First-principles data

HISS run on Ba1 Se4 Ti1 Zn1 (P4/nbm, No. 125) finished: calculated band gap = 3.03 eV
MACE-MPA-0+D3(BJ) (machine-learned potential) run on Ga1 O3 Si1 (P-31m, No. 162) finished: shear modulus (Hill average) = 65.25 GPa, Young's modulus (Hill average) = 170.3 GPa, elastic constant C11 = 333.2 GPa, elastic constant C12 = 109.0 GPa, elastic constant C13 = 63.41 GPa, elastic constant C33 = 214.7 GPa
r²SCAN+D3(BJ)-ATM run on Cs2 I6 Na1 V1 (P-3m1, No. 164), neutral sodium self-interstitial, 30-atom host supercell, chemical potentials taken from the elemental phases (remark: doubtful: it includes the strain energy of another functional's geometry) finished: formation energy = -2.31 eV
OFR2 run on Hf3Zr2Ti2N7 (C2/m), (001) surface, 13.9 Å film (remark: doubtful: it includes the strain energy of another functional's geometry) finished: surface energy = 2.39 J/m2
r²SCAN+rVV10 run on Ag1 Ge1 In1 S4 (I-4, No. 82) finished: calculated widest gap near the Fermi level = 2.026 eV, calculated gap between filled and empty levels = 2.026 eV
DFT-PBEsol run on Cu5 Ga7 Sc1 (Cm, No. 8), aluminum substituting for gallium (next to 4 Cu, 9 Ga and 1 Sc), substitution level 1/14 finished: density of states within about 0.4 eV of the Fermi level = 0.266 states/eV per atom
DFT-PBEsol run on In1 Pd4 Sb3, (010)-oriented film, thickness: approx. 11 Å, indexing: ordered cell, substitution: Bi for outermost Sb (remark: doubtful) finished: density of states within about 0.2 eV of the Fermi level = 0.528 states/eV per atom
DFT-HSE06 run on Cs2 Se4 Tl1 V1 (I-42m, No. 121) finished: calculated widest gap near the Fermi level = 2.582 eV, calculated gap between filled and empty levels = 2.582 eV
HISS run on (100)-oriented B1 Ga2 N2 P1 surface (Imm2, No. 44), film 6.4 angstroms in thickness finished: electron affinity = 3.07 eV
DFT-HSE06 run on ordered Hg0.5Zn0.5S0.5Se0.5 (Cm, No. 8), neutral sulfur antisite on the selenium site (site 3 of 3), supercell of 48 atoms finished: calculated widest gap near the Fermi level = 0.708 eV, calculated gap between filled and empty levels = 0.708 eV
DFT-PBEsol run on Au8 Ir1 (I4/mmm, No. 139), copper substituting for gold (next to 11 Au and 1 Ir), 12.5% Cu substitution finished: density of states within about 0.4 eV of the Fermi level = 0.536 states/eV per atom
HISS run on Ba1 Hf1 O8 V2 (P-3m1, No. 164) finished: calculated widest gap near the Fermi level = 5.416 eV, calculated gap between filled and empty levels = 5.416 eV
DFT-HSE06 run on ordered Sn0.375Si0.625 (P-4m2, No. 115) finished: calculated widest gap near the Fermi level = 0.730 eV, calculated gap between filled and empty levels = 0.730 eV
DFT-PBEsol run on C1 Ge3 Si3 Sn1 (Pm, No. 6), phosphorus substituting for germanium (site 3 of 6), substitution level 1/12 finished: substitution energy = -0.14 eV
DFT-HSE06 run on Sr3PdCu (P21/m), (010) surface, 8.3 Å film finished: work function = 2.62 eV
r²SCAN+D3(BJ) run on ordered MoSe1.5Te0.5 (P2/m, No. 10) finished: hole mass (harmonic mean over directions) = 1.117 m_e